r2SCAN meta-GGA predicts that an In atom (bonded to 5 O; 3.67 Å from the defect) at interstitial H (charge +1; as a hydroxyl; nearest metals Zn at 2.4 Å, In at 2.6 Å, In at 2.8 Å, In at 2.9 Å and In at 3.0 Å) in amorphous In-Zn oxide (In:Zn = 2:1) (remark: not checked against measurements; a learned potential made the glass; the structure isn't a minimum in HSE06; without the cell's charged background, about 0.2 eV higher per unit of positive charge; with the core hole its sign may differ) has an initial-state In 1s binding-energy shift (relative to its element's mean in the defect-free film) of 0.05 eV and an initial-state In 1s binding-energy shift (relative to the same atom without the defect) of 0.06 eV. r2SCAN meta-GGA predicts that an In atom (bonded to 6 O; 3.90 Å from the defect) at an O vacancy holding one H (charge +1; as H on metal; the missing O was bonded to 3 In and 1 Ga; nearest metals In at 2.1 Å, Ga at 2.2 Å, In at 2.2 Å, In at 2.5 Å and In at 3.4 Å) in In-Ga-O in the amorphous phase (In:Ga at. ratio 3:1) (remark: not checked against measurements; a learned potential made the glass; without the cell's charged background, about 0.2 eV higher per unit of positive charge; with the core hole its sign may differ) has an initial-state In 1s binding-energy shift (relative to its element's mean in the defect-free film) of 0.09 eV and an initial-state In 1s binding-energy shift (relative to the same atom without the defect) of 0.04 eV.